Computed values

Formula	Symmetry	Case	Method	Remark	Axial ⁴⁷Ti hyperfine coupling b (A∥ = a + 2b) [MHz]
4H-SiC	P63mc	Mg on Si's site next to Ti on Si's site, 4H polytype, charge -1, spin 1/2, on the quasi-cubic site of Si and the quasi-cubic site of Si, about C1 symmetry, nucleus: Ti with 4 C at 1.92 to 2.03 Å, part of the defect, 4.97 Å from the atom with the most spin	HSE06	transition-metal guests' couplings missed their lab check; the orbital term is left out, and may be large	0.51
HfZrO4	Pc, No. 7	complex formed by an interstitial H atom and Ti substituting for Hf, polar orthorhombic phase, Hf and Zr in alternate (001) planes, charge -3, spin 1, about C1 symmetry, nucleus: Ti with 7 O at 2.18 to 2.42 Å, part of the defect and with the most spin	r2SCAN on HSE06 geometries	transition-metal guests' couplings missed their lab check; the orbital term is left out, and may be large; in a test radical the isotropic part was over 25% off the all-electron value	-1.74
monoclinic HfO2	P21/c, No. 14	complex formed by Ti substituting for Hf and Ba substituting for Hf, charge -3, spin 1/2, about C1 symmetry, nucleus: Ti with 6 O at 1.83 to 2.24 Å, part of the defect and with the most spin	PBEsol on HSE06 geometries	transition-metal guests' couplings missed their lab check; the orbital term is left out, and may be large	15.0
β-Si3N4	-	complex formed by Ti substituting for Si and a Si-on-N antisite defect, charge +3, spin 1, on the N site with 3 Si at a mean 1.74 Å, about Cs symmetry, nucleus: Ti with 6 N at 2.47 to 2.61 Å and 3 Si at 2.71 to 2.80 Å, part of the defect and with the most spin	DD-PBE0 on HSE06 geometries	transition-metal guests' couplings missed their lab check; the orbital term is left out, and may be large	-4.29